PBEsol+DMFT predicts that orthorhombic CaRuN₃ (space group #63) has a max. long-lived d moment (PM state) of 0.108 μ_B, a max. d-shell μ_inst of 1.571 μ_B and a mass enhancement factor of 1.079.
PBEsol+DMFT predicts that hexagonal ordered Zr₁.₅Ti₁.₅Sn (space group #187) has a max. long-lived d moment (PM state) of 0.308 μ_B, a max. d-shell μ_inst of 1.690 μ_B and a mass enhancement factor of 1.214.
PBEsol+DMFT gives Ni2CoTaO6 (space group R3) a max. long-lived d moment (PM state) of 3.786 μ_B and a max. d-shell μ_inst of 3.812 μ_B.
PBEsol+DMFT gives cubic BaSrNb₂O₆ (space group #225) a max. long-lived d moment (PM state) of 0.158 μ_B, a max. d-shell μ_inst of 1.490 μ_B and a mass enhancement factor of 1.217.
PBEsol+DMFT gives D022 Mn₃Ga (space group #139) (at 4 GPa) a max. long-lived d moment (PM state) of 2.454 μ_B and a max. d-shell μ_inst of 2.956 μ_B.
PBEsol+DMFT gives rhombohedral MnIn₂SnO₆ (space group #146) (+1.5% biaxial strain in the (10-10) plane) a max. long-lived d moment (PM state) of 4.853 μ_B and a max. d-shell μ_inst of 4.867 μ_B.
PBEsol+DMFT gives NiSbSn (space group R-3m) (-1.5% biaxial strain in the (0001) plane, other dimensions held) a max. long-lived d moment (PM state) of 0.039 μ_B, a max. d-shell μ_inst of 0.952 μ_B and a mass enhancement factor of 1.132.
PBEsol+DMFT predicts that orthorhombic LuMnRh₂ (space group #47) (on the lattice of TiMnRh2) has a max. long-lived d moment (PM state) of 3.666 μ_B and a max. d-shell μ_inst of 3.808 μ_B.